Calculated properties

Q: What does optB88-vdW//rev-vdW-DF2 give for RuOF4 adsorbed on Ru(0001) precovered with 23.6 B per nm² (1.02 nm² cell) (remark: the same calculation in rev-vdW-DF2 missed its lab check on clean surfaces; it may split as it lands; the layer has a lower arrangement that the search missed; the search may have missed a lower arrangement of the layer; it binds differently on the clean surface)?
A: The change in adsorption energy relative to the clean surface (positive = weaker binding) is -0.19 eV.

Q: What does RPBE//rev-vdW-DF2 give for H adsorbed on the Rh(211) surface with 2.2 preadsorbed EtCp ligands per nm² (surface cell area 1.78 nm²) (remark: the same calculation in rev-vdW-DF2 missed its lab check on clean surfaces; the search may have missed a lower arrangement of the layer; the clean surface's cell may differ in width)?
A: The change in adsorption energy relative to the clean surface (positive = weaker binding) is 0.12 eV.

Q: What does r2SCAN+rVV10//rev-vdW-DF2 give for atomic I adsorbed on Ir(111) precovered with 1.9 (EtCp) per nm² (1.61 nm² cell) (remark: the same calculation in rev-vdW-DF2 missed its lab check on clean surfaces; the clean surface's cell may differ in width)?
A: The change in adsorption energy relative to the clean surface (positive = weaker binding) is 0.27 eV.

Q: What does r2SCAN+rVV10//rev-vdW-DF2 give for adsorbed Mo(C<sub>6</sub>H<sub>6</sub>)<sub>2</sub> on Mo(321) with preadsorbed CO at 6.6 per nm² (surface cell area 1.67 nm²) (remark: the same calculation in rev-vdW-DF2 missed its lab check on clean surfaces; a bond is so stretched that an adsorbate may be little more than its pieces; an adsorbate's ring lies on the surface, and has nearly left its metal)?
A: The change in adsorption energy relative to the clean surface (positive = weaker binding) is 2.04 eV.

Task: estimate the r2SCAN+rVV10//rev-vdW-DF2 result for MoI4 adsorbed on Si-terminated tetragonal MoSi2(112) precovered with 8.1 Cl per nm² (1.24 nm² cell) (remark: the same calculation in rev-vdW-DF2 missed its lab check on clean surfaces; the surface itself rearranges; it may split as it lands; an adsorbed state may be short-lived; the layer has a lower arrangement that the search missed; may include a further rebuilding of the surface; it binds differently on the clean surface).
Answer: change in adsorption energy relative to the clean surface (positive = weaker binding) 2.91 eV

Q: What does optB88-vdW//rev-vdW-DF2 give for Si<sub>3</sub>H<sub>8</sub> adsorbed on Si-terminated TaSi<sub>2</sub>(10-12) precovered with 7.9 Br per nm² (surface cell area 1.53 nm²) (remark: the same calculation in rev-vdW-DF2 missed its lab check on clean surfaces; the surface itself rearranges; an adsorbed state may be short-lived; it may split as it lands; the layer has a lower arrangement that the search missed; may include a further rebuilding of the surface; the clean surface was searched harder than the layer; it binds differently on the clean surface)?
A: The change in adsorption energy relative to the clean surface (positive = weaker binding) is 0.46 eV.